Computed values

r²SCAN+rVV10 predicts that the reaction O-Si(SiCl3)Cl2* + H2O + NH3 → O-Si(SiCl3)Cl(OH)* + NH3·HCl (co-reactant's ligand exchange; following O-H* + Si2Cl6 → O-Si(SiCl3)Cl2* + HCl; the grafted Si is bonded to one O of the surface; SiCl3 = trichlorosilyl) on α-cristobalite SiO2(101) surface with 4.9 single silanol groups/nm² (slab area 1.63 nm² per cell) (remark: this method missed its lab check on barriers) has an energy barrier relative to the adsorbed reactants of 0.20 eV, a transition-state energy relative to the separated reactants of -1.12 eV and a back-reaction barrier from the surface-bound products of 1.19 eV.